First-principles data

formula; case; method; remark; minimum principal strain of the electrode matched to the film (tensile positive) [%]; algebraically larger principal strain of the electrode made commensurate with the film (compression negative) [%]
short-circuited capacitor of (001)-oriented monoclinic Hf0.5Zr0.5O2 (space group P21/c) with (110)-oriented rhodium electrodes; 8 cation planes thick, ordered alloy, clamped to the polar phase's lattice, twofold axis a along the polar phase's long axis, fcc Rh strained to fit the film, abrupt single-domain model; r²SCAN+rVV10; not checked against measurements; -2.3; -0.5
wurtzite ZnO(0001) sandwiched between short-circuited Co(0001) electrodes; 8 cation planes, hcp Co clamped to the film's in-plane lattice parameter, abrupt single-domain supercell; r²SCAN+rVV10; not checked against measurements; -1.1; -1.1